Computed values

## monoclinic Ga4In2As5Sb in C2
r2SCAN meta-GGA results
a: 17.59 Å
unit-cell parameter b: 5.909 Å
c: 5.895 Å

## PdTe2 in P-3m1, Ir substituting for Pd, 25% Ir
r2SCAN meta-GGA results
a: 4.051 Å
c: 5.313 Å
mean dopant–neighbour distance over the 6 closest atoms: 2.659 Å
change in cell volume per atom: 0.330 %

## tetragonal MgIn2Se4 (magnesium indium selenide) in P-42m, As on the Se site (As(Se)), 1 in 16
r2SCAN meta-GGA results
a: 5.819 Å
c: 5.979 Å
mean dopant–neighbour distance over the 3 closest atoms: 2.614 Å
change in cell volume per atom: 0.716 %

## hexagonal CuNiCo4 in P-6, Pd on the Cu site (Pd(Cu)), 1 in 6
DFT (PBEsol) results
a: 4.276 Å
c: 4.032 Å
mean dopant–neighbour distance over the 12 closest atoms: 2.502 Å
change in cell volume per atom: 1.099 %

## monoclinic Hg2CdSTe2 in Cm, Mg on the Cd site (Mg(Cd)), 1 in 6
r2SCAN meta-GGA results
a: 7.725 Å
unit-cell parameter b: 13.44 Å
c: 7.334 Å
mean dopant–neighbour distance over the 4 closest atoms: 2.644 Å
change in cell volume per atom: -0.418 %

## rhombohedral Ag8BaTe6 in R-3
DFT (PBEsol) results
a: 7.535 Å
c: 24.86 Å

## orthorhombic TaScCd in Fmm2
DFT (PBEsol) results
a: 4.104 Å
unit-cell parameter b: 4.111 Å
c: 13.89 Å
volumetric mass density: 9.584 g/cm³
mean nearest-neighbour (NN) spacing: 2.905 Å
Cd–neighbour distance averaged over the 12 closest atoms: 3.066 Å

## tetragonal Pd2LaMg2 in I4/mmm
r2SCAN meta-GGA results
a: 4.166 Å
c: 12.38 Å
volumetric mass density: 6.187 g/cm³
mean nearest-neighbour (NN) spacing: 2.817 Å
minimum nearest-neighbour distance: 2.710 Å

## hexagonal CrTa2B6 in P6/mmm
r2SCAN meta-GGA results
a: 3.067 Å
c: 9.669 Å

## orthorhombic PtB2 (platinum diboride) in Pmmn
r2SCAN meta-GGA results
a: 3.083 Å
unit-cell parameter b: 4.801 Å
c: 4.045 Å
volumetric mass density: 12.02 g/cm³
mean nearest-neighbour (NN) spacing: 1.919 Å
Pt–neighbour distance averaged over the 8 closest atoms: 2.252 Å

## SrNi2Ge in P63/mmc
r2SCAN meta-GGA results
a: 4.099 Å
c: 10.46 Å

## orthorhombic CdCu2Yb5 in Fmmm, Lu on the Yb site (Lu(Yb)) (3-fold site), 1 in 20
DFT (PBEsol) results
a: 10.71 Å
unit-cell parameter b: 10.73 Å
c: 13.73 Å
mean dopant–neighbour distance over the 3 closest atoms: 2.865 Å
change in cell volume per atom: -0.639 %

## Sc2O2ClBr, sheet
HSE06 hybrid DFT results
a: 3.509 Å
unit-cell parameter b: 3.950 Å
vertical distance between the top and bottom atoms: 5.648 Å

## hexagonal Pt2B in P6_3/mmc
r2SCAN meta-GGA results
a: 2.928 Å
c: 10.34 Å

## monoclinic ZrCu2S3 in P2_1/m
HSE06+D3 results
a: 6.629 Å
unit-cell parameter b: 3.643 Å
c: 9.640 Å
volumetric mass density: 4.518 g/cm³
mean nearest-neighbour (NN) spacing: 2.337 Å
β angle of the conventional unit cell: 96.76 °

## LaPtAuGa2 in Cmme, Ni substituting for Pt, 1 in 6
DFT (PBEsol) results
a: 6.188 Å
unit-cell parameter b: 6.149 Å
c: 10.26 Å
mean dopant–neighbour distance over the 5 closest atoms: 2.387 Å
change in cell volume per atom: -1.138 %